First-principles data

ωB97X-D3(BJ) gives the reactant complex of the gas-phase abstraction Rh(Me-amd)(CO)2 + CH3 → Rh(CH3NC(CH3)NCH2)(CO)2 + CH4 (doublet; Me-amd: N,N'-dimethylacetamidinate) a r_C–H (bond cleaved in the reaction) of 1.16 angstrom, a MBO of the C–H bond that breaks in the reaction of 0.76, a C–H distance (bond formed in the reaction) of 2.62 angstrom and a Mayer bond order of the C–H bond formed in the reaction of 0.00.

ωB97X-D3(BJ) gives the reactant complex of the gas-phase abstraction Ru(PhEt)(chd) + F → Ru(cyclo[CH2CHCHCHCHCH])(PhEt) + HF (doublet; PhEt: ethylbenzene, chd: 1,3-cyclohexadiene) a r_C–H (bond cleaved in the reaction) of 1.10 angstrom, a MBO of the C–H bond that breaks in the reaction of 0.94, a F–H distance (bond formed in the reaction) of 3.55 angstrom and a Mayer bond order of the F–H bond formed in the reaction of 0.00.